Relaxed structures from a DFT study of the aqueous cleavage of the Si-N bond of Si(SiH3)2(NH2)-NHSiH3 (a cluster model of silicon-rich nitride) by water; 3 further explicit waters

They can include metastable forms and fragments. Learned potentials proposed many of the starting structures.

The reactants' complex (20 H, 2 N, 4 O and 4 Si atoms, singlet), relaxed in B3LYP-D4 in a continuum of water:
30
pbc="F F F"
N 1.593 1.434 0.701
Si 1.406 0.315 -0.634
Si 2.218 1.211 -2.657
Si 2.667 -1.59 -0.072
N -0.265 -0.099 -0.797
Si -1.413 0.182 -2.056
O -0.888 -1.973 2.208
O -2.746 1.348 1.612
O -3.104 -1.251 0.773
O -0.265 0.633 2.703
H 1.256 2.386 0.541
H -1.114 0.98 2.344
H 1.584 2.515 -2.995
H 3.677 1.454 -2.475
H 2.052 0.292 -3.815
H 2.014 -2.356 1.027
H 2.769 -2.49 -1.254
H 4.047 -1.246 0.366
H -0.652 -0.568 0.026
H -2.034 -1.081 -2.533
H -2.512 1.087 -1.629
H -0.691 0.817 -3.185
H -0.159 -2.399 1.732
H 2.524 1.493 1.12
H -2.952 0.448 1.259
H -2.646 1.906 0.826
H -2.331 -1.622 1.269
H -3.883 -1.686 1.15
H -0.568 -1.053 2.408
H 0.417 0.913 2.038

The products' complex (20 H, 2 N, 4 O and 4 Si atoms, singlet), relaxed in B3LYP-D4 in a continuum of water:
30
pbc="F F F"
N 0.306 -0.248 -2.456
Si -0.84 0.515 -0.702
Si -2.333 -1.269 -1.067
Si -1.006 2.554 -1.87
N 0.744 0.29 2.819
Si 0.046 -1.187 3.438
O 1.752 -2.329 -0.187
O 0.628 0.191 0.071
O 2.935 1.391 -0.834
O -1.758 1.029 0.685
H -0.226 -0.216 -3.33
H 1.159 0.298 -2.603
H -3.745 -0.794 -1.1
H -2.095 -2.031 -2.324
H -2.229 -2.239 0.062
H -2.401 2.746 -2.362
H -0.104 2.701 -3.048
H -0.72 3.688 -0.943
H 0.271 1.151 3.103
H 0.776 -2.318 2.816
H 0.129 -1.328 4.917
H -1.379 -1.215 3.038
H 1.744 0.411 2.999
H -1.398 1.764 1.204
H 0.624 0.28 1.072
H 1.534 -2.791 0.636
H 1.351 -1.436 -0.079
H 3.51 0.667 -1.124
H 2.121 0.942 -0.505
H 0.603 -1.219 -2.327

An intermediate (20 H, 2 N, 4 O and 4 Si atoms, singlet), relaxed in B3LYP-D4 in a continuum of water:
30
pbc="F F F"
N 2.251 -0.39 0.246
Si 0.236 -0.605 -0.531
Si 0.997 -2.538 -1.65
Si 0.63 1.411 -1.703
N -0.241 -0.782 1.159
Si -1.648 -1.695 1.634
O -0.957 1.925 1.829
O -1.482 -0.661 -0.988
O 1.79 2.318 1.544
O -2.888 1.591 -0.23
H 2.553 -1.146 0.868
H 2.285 0.49 0.785
H 0.009 -3.07 -2.631
H 1.286 -3.632 -0.678
H 2.263 -2.281 -2.395
H 2.065 1.797 -1.817
H 0.121 1.234 -3.096
H -0.098 2.578 -1.136
H 0.514 -0.851 1.84
H -2.905 -0.919 1.529
H -1.813 -2.965 0.881
H -1.445 -2.039 3.068
H -2.428 0.774 -0.545
H 2.029 3.076 0.992
H -1.671 -0.871 -1.914
H -1.633 2.056 1.129
H -0.717 0.976 1.699
H 0.806 2.335 1.59
H -2.869 2.195 -0.987
H 2.959 -0.312 -0.489

An intermediate (20 H, 2 N, 4 O and 4 Si atoms, singlet), relaxed in B3LYP-D4 in a continuum of water:
30
pbc="F F F"
N -0.54 -1.888 1.532
Si -0.703 -0.373 0.195
Si -3.052 -0.517 0.212
Si 0.397 -1.656 -1.454
N -0.741 1.269 -1.174
Si -1.271 2.783 -0.392
O 2.389 -1.815 1.659
O 0.05 0.639 1.253
O 2.122 1.675 -1.504
O 2.517 0.705 0.899
H -0.946 -2.784 1.246
H -0.951 -1.644 2.439
H -3.446 -1.925 -0.074
H -3.603 -0.163 1.549
H -3.69 0.358 -0.807
H 1.852 -1.364 -1.528
H 0.239 -3.112 -1.185
H -0.188 -1.373 -2.793
H -1.28 1.054 -2.02
H -2.271 2.464 0.649
H -0.09 3.455 0.182
H -1.901 3.652 -1.415
H 2.991 1.291 1.506
H 0.249 1.388 -1.472
H 1.104 0.728 1.147
H 2.519 -0.856 1.366
H 2.856 -2.349 0.999
H 2.345 1.31 -0.585
H 2.57 1.084 -2.126
H 0.474 -2.037 1.693
